rev-vdW-DF2 predicts that a (001) surface slab of Pd4W (t ≈ 8 Å, outermost Pd atoms replaced with Ni) has a calculated energy band gap of 0.00 eV.
PBEsol+DMFT predicts that NiFeBaP2O8 (R3, no. 146) has a calculated energy band gap of 4.51 eV.
HSE06 gives the (010) Hg3Se2Te surface (Cc, no. 9) (slab thickness = 6.7 Å) a calculated energy band gap of 1.43 eV.
HSE06 gives the (11-20) Nb4InC2Bi surface (P-6m2, no. 187) (slab thickness = 4.9 Å) a calculated energy band gap of 0.00 eV.